HSE gives N substituting for O (next to 1 W) in WMoO6 [P4mm] (16.7% N) a theoretical width of the largest electronic gap close to EF of 0.215 eV, a theoretical E_LUMO − E_HOMO of 0.000 eV, a total spin magnetic moment of the cell of 1 Bohr magnetons and a maximum local spin moment of 0.544 Bohr magnetons.

GGA-PBEsol predicts that K2Be2AsP [P-6m2] has a theoretical width of the largest electronic gap close to EF of 0.780 eV and a theoretical E_LUMO − E_HOMO of 0.780 eV.